Calculated properties

We ran r2SCAN meta-GGA on HfVRhAl [F-43m, no. 216] and found that its heat of formation is -0.75 eV atom⁻¹.
When Rb3ThNp2S6 [C2/m, no. 12] is calculated with r2SCAN+rVV10, the heat of formation is -1.93 eV atom⁻¹.